Within PET-MAD-S 1.6 (machine-learned potential), the (100) facet of Ca8Mg2In (space group Imm2, no. 44) (d_slab = 8.2 Å) is found to have a surface energy of 0.58 J/m².
A neutral Cu vacancy in AuAgCu2 (space group Pmmm) (32-atom cell) was studied in r²SCAN, where its mean outward shift of the defect site's first shell of neighbours equals -0.021 Å and its largest shift of a host atom equals 0.161 Å.
The (100) facet of In3Ga2P5 (space group I-4m2, no. 119) (d_slab = 4.0 Å) was studied in GGA-PBEsol, where its theoretical smallest direct gap equals 1.336 eV.
Within GGA-PBEsol, Sr2LaCoMnO7 (space group I4mm, no. 107) is found to have a density of states within about 0.4 eV of the Fermi level of 0.321 states/eV per atom, a spin polarisation near the Fermi level of -35.24 % and a largest spin moment on one atom of 2.548 μB.